LuNiF6 (C2/m) / r²SCAN+U / per-atom electron population of the occupied Lu(5d) states 0.9 / centre of gravity of the occupied Lu 5d states with respect to the top of the valence band -3.24 eV / per-atom electron population of the occupied Lu(4f) states 14 / centre of gravity of the occupied Lu 4f states with respect to the top of the valence band -1.26 eV / per-atom electron population of the occupied Ni(3d) states 7.8 / centre of gravity of the occupied Ni 3d states with respect to the top of the valence band -3.47 eV
orthorhombic Ba₄Cu₃Ga (Pmm2, #25) / r2SCAN / per-atom electron population of the occupied Ga(4p) states 3.3 / EF-referenced center of mass of the occupied Ga 4p partial DOS -1.25 eV
orthorhombic Zr₃Pt₃ZnIn₂ (Amm2, #38) / r2SCAN / per-atom electron population of the occupied Zr(4d) states 3.0 / EF-referenced center of mass of the occupied Zr 4d partial DOS -2.54 eV / per-atom electron population of the occupied Pt(5d) states 8.9 / EF-referenced center of mass of the occupied Pt 5d partial DOS -3.88 eV / per-atom electron population of the occupied Zn(3d) states 9.9 / EF-referenced center of mass of the occupied Zn 3d partial DOS -7.26 eV
La6NiRhIn2 (P-1) / r2SCAN / per-atom electron population of the occupied La(5d) states 2.1 / EF-referenced center of mass of the occupied La 5d partial DOS -1.71 eV / per-atom electron population of the occupied La(4f) states 0.2 / EF-referenced center of mass of the occupied La 4f partial DOS -1.62 eV / per-atom electron population of the occupied Ni(3d) states 8.8 / EF-referenced center of mass of the occupied Ni 3d partial DOS -2.74 eV
RbTbP4O12 (P21/c) / r2SCAN / per-atom electron population of the occupied O(2p) states 5.0 / centre of gravity of the occupied O 2p states with respect to the top of the valence band -2.63 eV
tetragonal La₂YAlO (P4/mmm, #123) / r2SCAN / per-atom electron population of the occupied Al(3p) states 2.2 / EF-referenced center of mass of the occupied Al 3p partial DOS -1.49 eV / per-atom electron population of the occupied O(2p) states 4.7 / EF-referenced center of mass of the occupied O 2p partial DOS -5.78 eV
K2PdPo2 (Immm) / r²SCAN+rVV10 / per-atom electron population of the occupied K(3p) states 6.0 / centre of gravity of the occupied K 3p states with respect to the top of the valence band -14.64 eV / per-atom electron population of the occupied Pd(4d) states 9.2 / centre of gravity of the occupied Pd 4d states with respect to the top of the valence band -2.50 eV / per-atom electron population of the occupied Po(6p) states 4.7 / centre of gravity of the occupied Po 6p states with respect to the top of the valence band -2.15 eV
1T-NbSe2 (P-3m1) / r²SCAN+rVV10 / per-atom electron population of the occupied Nb(4d) states 4.1 / per-atom electron population of the occupied Se(4p) states 4.3 / EF-referenced center of mass of the occupied Se 4p partial DOS -3.50 eV
monoclinic Ti₂Cr₄C₃As₃ (C2/c, #15) / r2SCAN / per-atom electron population of the occupied Ti(3d) states 2.8 / EF-referenced center of mass of the occupied Ti 3d partial DOS -3.25 eV / per-atom electron population of the occupied Cr(3d) states 5.0 / EF-referenced center of mass of the occupied Cr 3d partial DOS -2.84 eV / per-atom electron population of the occupied C(2p) states 3.4 / EF-referenced center of mass of the occupied C 2p partial DOS -4.20 eV
tetragonal La₆ZnGa (I4/mmm, #139) / r2SCAN / per-atom electron population of the occupied La(5d) states 2.3 / EF-referenced center of mass of the occupied La 5d partial DOS -1.10 eV / per-atom electron population of the occupied La(4f) states 0.1 / EF-referenced center of mass of the occupied La 4f partial DOS -0.75 eV / per-atom electron population of the occupied Zn(3d) states 9.9 / EF-referenced center of mass of the occupied Zn 3d partial DOS -7.24 eV
orthorhombic CuGeON (Pmc2₁, #26) / r2SCAN / per-atom electron population of the occupied O(2p) states 5.0 / centre of gravity of the occupied O 2p states with respect to the top of the valence band -4.93 eV / per-atom electron population of the occupied N(2p) states 4.5 / centre of gravity of the occupied N 2p states with respect to the top of the valence band -5.42 eV
triclinic Rh₃IrCu (P-1, #2) / r2SCAN / per-atom electron population of the occupied Rh(4d) states 8.2 / EF-referenced center of mass of the occupied Rh 4d partial DOS -2.99 eV / per-atom electron population of the occupied Ir(5d) states 7.8 / EF-referenced center of mass of the occupied Ir 5d partial DOS -3.69 eV / per-atom electron population of the occupied Cu(3d) states 9.7 / EF-referenced center of mass of the occupied Cu 3d partial DOS -2.74 eV
orthorhombic FrEuMnSe₃ (Cmcm, #63) / r²SCAN+rVV10 / per-atom electron population of the occupied Eu(5d) states 1.8 / per-atom electron population of the occupied Eu(4f) states 6.6 / EF-referenced center of mass of the occupied Eu 4f partial DOS -0.71 eV / per-atom electron population of the occupied Mn(3d) states 5.3 / EF-referenced center of mass of the occupied Mn 3d partial DOS -2.96 eV / per-atom electron population of the occupied Se(4p) states 4.8
triclinic C₁₄H₁₀Br₃N₅O₄ (P-1, #2) / r²SCAN+rVV10 / per-atom electron population of the occupied C(2p) states 2.4 / centre of gravity of the occupied C 2p states with respect to the top of the valence band -5.92 eV / per-atom electron population of the occupied H(1s) states 0.5 / centre of gravity of the occupied H 1s states with respect to the top of the valence band -7.74 eV / per-atom electron population of the occupied O(2p) states 4.7 / centre of gravity of the occupied O 2p states with respect to the top of the valence band -3.74 eV
tetragonal La₂MnPd₃P₄ (P-4m2, #115) / r2SCAN / per-atom electron population of the occupied Pd(4d) states 9.1 / EF-referenced center of mass of the occupied Pd 4d partial DOS -4.11 eV / per-atom electron population of the occupied P(3p) states 3.7 / EF-referenced center of mass of the occupied P 3p partial DOS -4.07 eV
trigonal Li₃ErAs₂ (P-3m1, #164) / r2SCAN / per-atom electron population of the occupied Er(5d) states 2.0 / per-atom electron population of the occupied As(4s) states 1.6 / centre of gravity of the occupied As 4s states with respect to the top of the valence band -10.62 eV / per-atom electron population of the occupied As(4p) states 4.5 / centre of gravity of the occupied As 4p states with respect to the top of the valence band -2.54 eV
tetragonal TaZnGa₂ (I-4m2, #119) / r2SCAN / per-atom electron population of the occupied Ga(4p) states 2.4 / EF-referenced center of mass of the occupied Ga 4p partial DOS -3.71 eV
PdCu4 (P42/m) / r2SCAN / per-atom electron population of the occupied Pd(4d) states 9.5 / EF-referenced center of mass of the occupied Pd 4d partial DOS -3.11 eV / per-atom electron population of the occupied Cu(3d) states 9.8 / EF-referenced center of mass of the occupied Cu 3d partial DOS -2.71 eV
tetragonal Ti₁₀PdSb₅ (I422, #97) / r2SCAN / per-atom electron population of the occupied Ti(3d) states 3.0 / EF-referenced center of mass of the occupied Ti 3d partial DOS -1.44 eV / per-atom electron population of the occupied Pd(4d) states 9.2 / EF-referenced center of mass of the occupied Pd 4d partial DOS -3.81 eV / per-atom electron population of the occupied Sb(5s) states 1.5 / EF-referenced center of mass of the occupied Sb 5s partial DOS -10.53 eV
monoclinic K₂SrPuO₄ (P2/m, #10) / r²SCAN+U / per-atom electron population of the occupied O(2p) states 5.0 / centre of gravity of the occupied O 2p states with respect to the top of the valence band -2.20 eV
cubic TaCoGe (F-43m, #216) / r2SCAN / per-atom electron population of the occupied Ta(5d) states 3.9 / centre of gravity of the occupied Ta 5d states with respect to the top of the valence band -2.14 eV / per-atom electron population of the occupied Co(3d) states 7.9 / centre of gravity of the occupied Co 3d states with respect to the top of the valence band -1.65 eV / per-atom electron population of the occupied Ge(4s) states 1.3 / centre of gravity of the occupied Ge 4s states with respect to the top of the valence band -8.94 eV
orthorhombic Nb₁₂SnSb₃ (Pmmm, #47) / r2SCAN / per-atom electron population of the occupied Sb(5s) states 1.3 / EF-referenced center of mass of the occupied Sb 5s partial DOS -10.53 eV / per-atom electron population of the occupied Sb(5p) states 3.3 / EF-referenced center of mass of the occupied Sb 5p partial DOS -4.12 eV
rhombohedral ZrV₂Pd₉ (R-3m, #166) / r2SCAN / per-atom electron population of the occupied Zr(4d) states 2.8 / EF-referenced center of mass of the occupied Zr 4d partial DOS -3.37 eV / per-atom electron population of the occupied V(3d) states 3.7 / EF-referenced center of mass of the occupied V 3d partial DOS -1.80 eV / per-atom electron population of the occupied Pd(4d) states 9.3 / EF-referenced center of mass of the occupied Pd 4d partial DOS -3.21 eV
rhombohedral RbBiS₂ (R-3m, #166) / r²SCAN+rVV10 / per-atom electron population of the occupied Rb(4p) states 6.0 / centre of gravity of the occupied Rb 4p states with respect to the top of the valence band -10.35 eV / per-atom electron population of the occupied Bi(6s) states 2.0 / centre of gravity of the occupied Bi 6s states with respect to the top of the valence band -9.44 eV / per-atom electron population of the occupied Bi(6p) states 2.1 / per-atom electron population of the occupied S(3p) states 4.9